r2SCAN meta-GGA run on In-Ga-O in the amorphous phase (In:Ga at. ratio 1:1), H on metal at an O vacancy holding one H (charge +1) (remark: such values missed their lab check, which had only other elements; a learned potential made the glass; some sites include a lasting rearrangement of the glass) finished: mean abs(C_Q) for ²H over 12 sites = 0.066 MHz, ²H quadrupole coupling e²qQ/h (C_Q), smallest magnitude among 12 sites = 0.038 MHz, upper end of the range of ²H C_Q magnitudes at 12 sites = 0.082 MHz, standard deviation (1σ) of the magnitude of the ²H quadrupolar coupling constant C_Q over 12 sites = 0.015 MHz, size of the quadrupole coupling C_Q of ²H (mean over the 3 sites where it's bonded to 2 In) = 0.054 MHz, size of the quadrupole coupling C_Q of ²H (mean over the 7 sites where it's bonded to 1 In and 1 Ga) = 0.073 MHz
r2SCAN meta-GGA run on low-density amorphous InGaZnO4 (5.53 g/cm³), hydroxyl's H at interstitial H (charge -1; with two electrons trapped on metals) (remark: such values missed their lab check, which had only other elements; a learned potential made the glass; some sites may ionize in a larger cell; some sites aren't minima in HSE06; most sites include a lasting rearrangement of the glass; most sites are probably less stable than at charge +1) finished: mean abs(C_Q) for ²H over 32 sites = 0.248 MHz, ²H quadrupole coupling e²qQ/h (C_Q), smallest magnitude among 32 sites = 0.149 MHz, upper end of the range of ²H C_Q magnitudes at 32 sites = 0.308 MHz, standard deviation (1σ) of the magnitude of the ²H quadrupolar coupling constant C_Q over 32 sites = 0.044 MHz, mean abs(C_Q) for ²H over the 5 sites whose O is coordinated to 1 Ga + 1 Zn = 0.268 MHz, size of the quadrupole coupling C_Q of ²H (mean over the 3 sites where its O is bonded to 2 In) = 0.267 MHz
HSE06 on r²SCAN geometries run on non-crystalline In2O3, H on metal at an O vacancy holding two H (charge 0) (remark: such values missed their lab check, which had only other elements; a learned potential made the glass; some sites aren't minima in HSE06; some sites include a lasting rearrangement of the glass) finished: mean abs(C_Q) for ²H over 8 sites = 0.054 MHz, ²H quadrupole coupling e²qQ/h (C_Q), smallest magnitude among 8 sites = 0.046 MHz, upper end of the range of ²H C_Q magnitudes at 8 sites = 0.070 MHz, standard deviation (1σ) of the magnitude of the ²H quadrupolar coupling constant C_Q over 8 sites = 0.008 MHz
r2SCAN meta-GGA run on In-Zn-O in the amorphous phase (In:Zn at. ratio 1:3), H on metal at an O vacancy holding one H (charge +1) (remark: such values missed their lab check, which had only other elements; a learned potential made the glass; some sites aren't minima in HSE06; some sites include a lasting rearrangement of the glass) finished: mean abs(C_Q) for ²H over 12 sites = 0.056 MHz, ²H quadrupole coupling e²qQ/h (C_Q), smallest magnitude among 12 sites = 0.036 MHz, upper end of the range of ²H C_Q magnitudes at 12 sites = 0.090 MHz, standard deviation (1σ) of the magnitude of the ²H quadrupolar coupling constant C_Q over 12 sites = 0.016 MHz, size of the quadrupole coupling C_Q of ²H (mean over the 6 sites where it's bonded to 1 In and 1 Zn) = 0.058 MHz, size of the quadrupole coupling C_Q of ²H (mean over the 6 sites where it's bonded to 2 Zn) = 0.053 MHz
HSE06 on r²SCAN geometries run on amorphous In-Ga-Zn oxide (In:Ga:Zn = 1:3:2), H on metal at interstitial H (charge -1) (remark: such values missed their lab check, which had only other elements; a learned potential made the glass; some sites aren't minima in HSE06; some sites include a lasting rearrangement of the glass; most sites probably have a lower form) finished: size of the quadrupole coupling C_Q of ²H (mean over the 8 sites where it's bonded to 1 In and 1 Zn) = 0.055 MHz, size of the quadrupole coupling C_Q of ²H (mean over the 3 sites where it's bonded to 2 Zn) = 0.072 MHz